PBEsol gives ordered Ge0.5Si0.5O2 [Cmmm] (-1.2% [001] uniaxial strain) a lattice constant a of 6.089 angstrom, a lattice parameter b of 6.150 angstrom, a c-axis length of 2.752 angstrom, a volumetric mass density of 5.309 g cm⁻³, a mean nearest-neighbour distance of 1.805 angstrom and a smallest first-neighbour distance of germanium of 1.850 angstrom.

PBE predicts that YSc2InN4 [I-4m2] (+1% biaxial strain in the (001) plane) has a lattice constant a of 4.725 angstrom, a c-axis length of 9.274 angstrom, a volumetric mass density of 5.608 g cm⁻³, a mean nearest-neighbour distance of 2.261 angstrom, a smallest first-neighbour distance of nitrogen of 2.214 angstrom and a first-shell N bond distance (max.) of 2.423 angstrom.

PBE predicts that ordered GaP0.25As0.75 [R3m] ((0001)-plane biaxial strain: +1%) has a lattice constant a of 4.061 angstrom, a c-axis length of 39.24 angstrom, a volumetric mass density of 4.752 g cm⁻³, a mean nearest-neighbour distance of 2.459 angstrom, a smallest first-neighbour distance of gallium of 2.390 angstrom and a first-shell Ga bond distance (max.) of 2.490 angstrom.

PBE predicts that InGa2AlO6 [R3] has a lattice constant a of 5.132 angstrom, a c-axis length of 13.82 angstrom, a volumetric mass density of 5.961 g cm⁻³ and a mean nearest-neighbour distance of 1.956 angstrom.

PBE gives Ru2Co2CuAl3 [P2/m] (+3% biaxial strain in the (001) plane) a lattice constant a of 5.996 angstrom, a lattice parameter b of 3.042 angstrom, a c-axis length of 6.391 angstrom, a volumetric mass density of 7.464 g cm⁻³, a mean nearest-neighbour distance of 2.535 angstrom and a smallest first-neighbour distance of cobalt of 2.517 angstrom.

PBE predicts that W3Sc3As2 [Amm2] (at 2 gigapascals) has a lattice constant a of 4.747 angstrom, a lattice parameter b of 6.073 angstrom, a c-axis length of 9.511 angstrom, a volumetric mass density of 10.13 g cm⁻³, a mean nearest-neighbour distance of 2.770 angstrom and an average As-site bond length (first coordination sphere) of 2.979 angstrom.

r²SCAN predicts that ordered Na0.5Li0.5MgF3 [Amm2] has a lattice constant a of 7.252 angstrom, a lattice parameter b of 2.940 angstrom, a c-axis length of 9.608 angstrom, a volumetric mass density of 3.121 g cm⁻³, a mean nearest-neighbour distance of 1.999 angstrom and a smallest first-neighbour distance of lithium of 1.970 angstrom.

PBEsol predicts that Al2NP [P3m1] ((0001)-plane biaxial strain: -1%) has a lattice constant a of 3.425 angstrom, a c-axis length of 5.808 angstrom, a volumetric mass density of 2.784 g cm⁻³, a mean nearest-neighbour distance of 2.020 angstrom, a smallest first-neighbour distance of phosphorus of 2.245 angstrom and a first-shell P bond distance (max.) of 2.363 angstrom.